Y3AgZn3 in C2/m by r²SCAN => ⟨q_Bader⟩(Y) 1.53 e, ⟨q_Bader⟩(Ag) -1.04 e, ⟨q_Bader⟩(Zn) -1.18 e
Ni2RhAu in P4/mmm by r²SCAN => ⟨q_Bader⟩(Ni) 0.26 e, ⟨q_Bader⟩(Rh) -0.20 e, ⟨q_Bader⟩(Au) -0.33 e
RhGaAl2 in Cmcm by r²SCAN => ⟨q_Bader⟩(Rh) -2.73 e, ⟨q_Bader⟩(Ga) 0.13 e, ⟨q_Bader⟩(Al) 1.30 e
AgCrTiS4 in P2/m by r²SCAN => ⟨q_Bader⟩(Ag) 0.57 e, ⟨q_Bader⟩(Cr) 1.39 e, ⟨q_Bader⟩(Ti) 1.87 e, ⟨q_Bader⟩(S) -0.96 e
ScCoAl3 in Pnma by r²SCAN => ⟨q_Bader⟩(Sc) 1.47 e, ⟨q_Bader⟩(Co) -4.29 e, ⟨q_Bader⟩(Al) 0.94 e
LaPd2Al3 in Cmcm by r²SCAN => ⟨q_Bader⟩(La) 1.37 e, ⟨q_Bader⟩(Pd) -2.34 e, ⟨q_Bader⟩(Al) 1.10 e
Sc4Te4Se in C2/m by r²SCAN+rVV10 => ⟨q_Bader⟩(Sc) 1.61 e, ⟨q_Bader⟩(Te) -1.22 e, ⟨q_Bader⟩(Se) -1.58 e
Dy2AlGe2 in P4/mbm by r²SCAN => ⟨q_Bader⟩(Dy) 1.39 e, ⟨q_Bader⟩(Al) 0.58 e, ⟨q_Bader⟩(Ge) -1.68 e
FeSb(P2O7)2 in Pna21 by r²SCAN+U => ⟨q_Bader⟩(Fe) 2.13 e, ⟨q_Bader⟩(Sb) 3.29 e, ⟨q_Bader⟩(P) 3.91 e, ⟨q_Bader⟩(O) -1.50 e
NbSb2 in I4/mcm by r²SCAN => ⟨q_Bader⟩(Nb) 0.82 e, ⟨q_Bader⟩(Sb) -0.41 e
Sr4CuFe3O12 in Im-3m by r²SCAN+U => ⟨q_Bader⟩(Sr) 1.64 e, ⟨q_Bader⟩(Cu) 1.37 e, ⟨q_Bader⟩(Fe) 1.96 e, ⟨q_Bader⟩(O) -1.15 e
VSe4Br in C2/c by r²SCAN+rVV10 => ⟨q_Bader⟩(V) 1.36 e, ⟨q_Bader⟩(Se) -0.22 e, ⟨q_Bader⟩(Br) -0.46 e
Y3In5S12 in P21/m by r²SCAN => ⟨q_Bader⟩(Y) 2.03 e, ⟨q_Bader⟩(In) 1.44 e, ⟨q_Bader⟩(S) -1.11 e
Nb2Mn3Ga in C2 by r²SCAN => ⟨q_Bader⟩(Nb) 0.62 e, ⟨q_Bader⟩(Mn) -0.20 e, ⟨q_Bader⟩(Ga) -0.63 e
ordered Rb1.5Li1.5As in R-3m by r²SCAN+rVV10 => ⟨q_Bader⟩(Rb) 0.72 e, ⟨q_Bader⟩(Li) 0.84 e, ⟨q_Bader⟩(As) -2.34 e
FrAmW2O8 in P-1 by r²SCAN+U => ⟨q_Bader⟩(Fr) 0.91 e, ⟨q_Bader⟩(Am) 2.24 e, ⟨q_Bader⟩(W) 3.13 e, ⟨q_Bader⟩(O) -1.17 e